First-principles data

Compound	System	Functional	Remark	ΔQ (0/-1) [amu^½ Å]	Largest single-atom relaxation between charge states 0 and -1 [Å]
Si	Vac_Si defect, net spin 0 μB at charge 0 and 1 μB at charge -1	DFT (r2SCAN)	the spin is unsure	2.57	0.19